Within DFT-PBEsol, the (1 1 1) facet of damiaoite (PtIn₂) (film 3.7 angstroms in thickness) is found to have a work function φ of 3.83 eV.
A (001)-oriented film of In (ca. 13 Å thick, outermost indium exchanged for tin) was studied in rSCAN, where its mean density of states in a window of roughly ±0.2 eV centred on EF equals 0.338 states/eV per atom.
A neutral Te-on-Se antisite in a sheet of Ge1 Sb2 Se1 Te3 (28-atom simulation cell) was studied in DFT-PBEsol (remark: doubtful), where its electron affinity χ equals 4.03 eV.
Within PBEsol+D3, the (1 1 0) tetragonal SnP surface (film 5.4 angstroms in thickness) (remark: doubtful: it includes the strain energy of another functional's geometry) is found to have a surface formation energy of 0.73 J/m^2.